Formula  Case  Functional  Shortest Si-W distance from the solute [Å]  Bader charge of the Si solute [e]  Voronoi volume of the Si solute [Å³]
Si at the Σ11 (113)[1-10] symmetric tilt grain boundary in bcc W  most stable site, one solute atom per 1.00 nm²  r2SCAN meta-GGA  2.50  -0.52  14.3